Mg2Cd2ZnS5 (space group P1, #1), P1 order with 60% unlike pairs | DFT (r2SCAN) | volume: 23.0 Å³/atom
V3Al2 (space group P4/mbm, #127), at 10 GPa | DFT (PBEsol) | volume: 13.3 Å³/atom